{"compound": "MoAl3", "space_group": "P63/mmc", "method": "MACE-MPA-0 (machine-learned potential)", "remark": "without LO-TO splitting", "highest optical phonon frequency at Γ [1/cm]": 353}
{"compound": "Fe1 Ga1 Ni1 Ti1", "space_group": "F4̄3m, No. 216", "method": "r2SCAN", "remark": "not the ground state; without LO-TO splitting", "highest optical phonon frequency at Γ [1/cm]": 270}
{"compound": "Cd3 Mg4 Se5 Te2", "space_group": "R3m, No. 160", "method": "SevenNet-l3i5 (machine-learned potential)", "remark": "without LO-TO splitting", "highest optical phonon frequency at Γ [1/cm]": 256}
{"compound": "ordered Cd₀.₅Hg₀.₅S₀.₅Te₀.₅", "space_group": "P3m1, No. 156", "system": "+0.5% biaxial strain in the (11-20) plane", "method": "LDA", "remark": "without LO-TO splitting", "highest optical phonon frequency at Γ [1/cm]": 251}
{"compound": "N8 Pb3 Si3", "space_group": "P6̄, No. 174", "method": "PET-OMAD-S (machine-learned potential)", "remark": "without LO-TO splitting", "highest optical phonon frequency at Γ [1/cm]": 892}
{"compound": "Zr3Ir2RhGa3", "space_group": "P-62m", "method": "PET-MAD-S 1.6 (machine-learned potential)", "remark": "doubtful: it relaxed to a cell whose proportions differ from the given one's by over 8%; without LO-TO splitting", "highest optical phonon frequency at Γ [1/cm]": 252}
{"compound": "Fe5 Ni1 Pt4", "space_group": "Pmmm, No. 47", "method": "EAM (force field)", "remark": "without LO-TO splitting", "highest optical phonon frequency at Γ [1/cm]": 258}
{"compound": "Y2Ru3Au", "space_group": "R-3m", "method": "PET-OMat-S (machine-learned potential)", "remark": "without LO-TO splitting", "highest optical phonon frequency at Γ [1/cm]": 251}